DFT results

ScCr$_{2}$AlO$_{6}$ in R3, +0.8% uniaxial strain along [0001] by hybrid DFT (HSE06) => magnetization M 0.6 μ_B/atom
FeRh$_{2}$Ge in I4/mmm, spins parallel by PBEsol+SOC => electronic DOS in a window of about ±0.4 eV centered on the Fermi energy 0.817 states/eV per atom, largest single-site spin moment (m$_{max}$) 2.946 μB, maximum magnitude of the site-projected orbital moment 0.072 μB
C$_{4}$H$_{5}$NO$_{4}$Se in P-1, +1.6% uniaxial strain along [010] by HSE06+D3(BJ) => calculated E$_{g}$ (direct) 4.781 eV
Pd$_{8}$InSn$_{2}$ in C2/m, on the lattice of Au8InSn2 by DFT-PBEsol => bulk modulus B 53 GPa
FeRh2Al4 in I4/mmm by DFT-PBEsol => C$_{33}$ 264.4 GPa, C$_{44}$ 108.6 GPa, Voigt-Reuss-Hill Poisson ratio ν$_{VRH}$ 0.266, speed of sound (longitudinal, polycrystalline) 6.891 km s⁻¹, speed of sound (shear waves, polycrystal) 3.889 km s⁻¹, θ$_{D}$ from the mean sound velocity 533.8 K
orthorhombic silicon disulfide in Ibam, -4.5% biaxial strain in the (010) plane by r²SCAN+D3(BJ) => absorption edge at α = 10 μm⁻¹ 4.360 eV, reflectance at 589 nm 14.87 %, n(589 nm) 2.255, extinction coefficient at 589 nm 0.000, n(193 nm) 3.232, extinction coefficient at 193 nm 1.305
Sr$_{2}$PtAuIn$_{12}$ in I4/mmm by vdW-DF-C09 => electronic DOS in a window of about ±0.4 eV centered on the Fermi energy 0.324 states/eV per atom
InAl$_{3}$As$_{3}$P in Amm2, +3% shear strain between [100] and [001] by DFT-PBEsol => median of the optical transition energies 4.120 eV, strain energy E$_{s}$ 3.105 meV per atom, shearing stress 1.413 GPa